We ran HSEsol on K2CuAuCl6 (No. 12) and found that its formation energy per atom is -1.2 eV atom⁻¹.

We ran r²SCAN on Mn3Os (No. 71) and found that its formation energy per atom is -0.1 eV atom⁻¹.